First-principles data

crystal	space group	functional	elastic Debye temperature [K]
Al2As3Ga3Sb2	I-4m2	DFT-PBE	303.5
WGeSi	I4mm	DFT-PBEsol	526.4